DFT results

zinc-blende cadmium(II) telluride, defect pair of indium on the cadmium site and arsenic on the tellurium site, charge 0, atom: Cd with 1 As at 2.62 Å and 3 Te at 2.87 to 2.88 Å, 2.6 Å from the defect
functional: HSE06 ΔSCF on r2SCAN geometries
remark: such values missed their lab check, which had only other elements
Cd 3d core-electron binding energy shift (ΔCEBE) relative to the pristine lattice: -0.24 eV